K2Au4AsP (Pc) (2 + 2 superlattice) was studied in PBEsol, where its ΔHf equals -0.3 eV per atom.